DFT-r2SCAN run on CoZn₂Al₆ [I4/mmm], (211) facet, NM calculation finished: surface energy = 1.24 J/m²
r2SCAN+rVV10 run on YIn₁₁N₁₂ [Pmc2₁], (100) facet finished: surface energy = 1.66 J/m²
DFT-r2SCAN run on Ca₂Hg₉Zn₈ [R3̄m], (0001) facet finished: surface energy = 0.51 J/m²
DFT-r2SCAN run on hexagonal WC, (202̄1) facet finished: surface energy = 3.92 J/m² [observed: WC (P-6m2): mean surface energy = 2.8 J/m²]
r2SCAN+rVV10 run on Ba₅PdHf₄O₁₄ [P4/m], (001) facet (remark: may be polar) finished: surface energy = 1.54 J/m²
r2SCAN+rVV10 run on LaInS₂ [R3̄m], (0001) facet (remark: may be polar) finished: surface energy = 0.66 J/m²
DFT-r2SCAN run on TiSn₅O₁₂ [P4̄2₁m], (001) facet finished: surface energy = 1.71 J/m²
DFT-r2SCAN run on K7Th6F31 [R3], (10-11) surface finished: surface energy = 0.54 J/m²
r2SCAN+rVV10 run on TiNb5 [P-3m1], (10-13) surface finished: surface energy = 2.54 J/m²
DFT-r2SCAN run on Ru4AlGe3 [P4/mmm], (104) surface finished: surface energy = 1.72 J/m²
r2SCAN+rVV10 run on SrPb₄Se₅ [I4/m], (130) facet finished: surface energy = 0.37 J/m²
r2SCAN+rVV10 run on Li₂AgSb [F4̄3m], (111) facet (remark: may be polar) finished: surface energy = 0.73 J/m²
DFT-r2SCAN run on WRu₃ [P6₃/mmc], (0001) facet finished: surface energy = 2.58 J/m²
r2SCAN+rVV10 run on CsInSb4 [Pnma], (001) surface finished: surface energy = 0.49 J/m²
DFT-r2SCAN run on MgNb₂O₄ [Pnnm], (101) facet finished: surface energy = 1.83 J/m²
DFT-r2SCAN run on Sc5GaS4 [I4/m], (001) surface finished: surface energy = 0.72 J/m²
DFT-PBEsol run on ScMo₂C₂H [Immm], (130) facet finished: surface energy = 1.77 J/m²
DFT-r2SCAN run on BaHg₅ [P6/mmm], (0001) facet finished: surface energy = 0.42 J/m²
r2SCAN+rVV10 run on NaAgIn₂Se₄ [R3̄m], (011̄2) facet finished: surface energy = 0.53 J/m²
DFT-r2SCAN run on Pt5Al2O4 [P-3m1], (01-12) surface finished: surface energy = 1.63 J/m²
DFT-r2SCAN run on SiBCP [P3m1], (112̄0) facet finished: surface energy = 1.85 J/m²
r2SCAN+rVV10 run on NdOF [Pnma], (011) surface finished: surface energy = 1.25 J/m²
r2SCAN+rVV10 run on PdSiS₃ [C2/m], (201) facet finished: surface energy = 0.19 J/m²
DFT-r2SCAN run on CaAl3 [P63/mmc], (20-23) surface finished: surface energy = 0.92 J/m²
r2SCAN+rVV10 run on Cs₂BeGeTe₄ [C2/c], (111̄) facet finished: surface energy = 0.27 J/m²
DFT-r2SCAN run on ZnB₂O₄ [I4̄], (103) facet finished: surface energy = 1.23 J/m²
DFT-r2SCAN run on LaOS [Cmce], (100) facet finished: surface energy = 0.67 J/m²
DFT-r2SCAN run on ordered SnAs₁.₅P₀.₅ [Pbam], (010) facet finished: surface energy = 0.07 J/m²
DFT-r2SCAN run on Co3TiO8 [Immm], (031) surface finished: surface energy = 1.14 J/m²
DFT-r2SCAN run on La₆Ni₆P₁₆S [R3m], (112̄0) facet, NM calculation finished: surface energy = 1.08 J/m²
DFT-r2SCAN run on CuScS₂ [Pnma], (001) facet finished: surface energy = 0.58 J/m²
DFT-r2SCAN run on ZnInGaGeAs₄ [I4̄], (211) facet finished: surface energy = 0.72 J/m²